1. ordered Hf₀.₅Zr₀.₅Si in Pmc2₁, +2.4% [001]/[010] shear strain: PET-OMAD-S (machine-learned potential) energy relative to the unstrained cell 2.947 meV/atom, shear stress 2.253 GPa
2. gallium(II) selenide in P6̄m2, -1.2% strain applied along the [112̄0] axis: PBE+D3(BJ) energy relative to the unstrained cell 1.032 meV/atom, uniaxial stress, positive in tension -1.058 GPa
3. ordered Sc₀.₆In₀.₄N in I4/mmm, (001) in-plane biaxial strain of -1%: PET-OMat-S (machine-learned potential) energy relative to the unstrained cell 2.558 meV/atom, mean in-plane stress, positive in tension -3.477 GPa
4. cubic LAO in Pm3̄m, -1.5% strain applied along the [110] axis: r2SCAN+D3(BJ) energy relative to the unstrained cell 2.926 meV/atom, uniaxial stress, positive in tension -5.870 GPa
5. spinel MnRh₂O₄, (001) in-plane biaxial strain of -1.2%: CHGNet 0.3.0 (machine-learned potential) energy relative to the unstrained cell 0.523 meV/atom, mean in-plane stress, positive in tension -0.617 GPa
6. ordered Cd₀.₅Hg₀.₅Se₀.₅Te₀.₅ in Pmm2, +1.8% [001]/[010] shear strain: DFT-PBEsol energy relative to the unstrained cell 0.603 meV/atom, shear stress 0.351 GPa
7. TiNbCo6 in P4/mmm, +1.5% biaxial strain in the (001) plane, other dimensions held: PET-OMat-S (machine-learned potential) energy relative to the unstrained cell 6.850 meV/atom, mean in-plane stress, positive in tension 5.906 GPa
8. BaPbN2C2S2Cl2 in Pm, -1.6% uniaxial strain along [010]: WC energy relative to the unstrained cell 0.490 meV/atom, uniaxial stress, positive in tension -0.457 GPa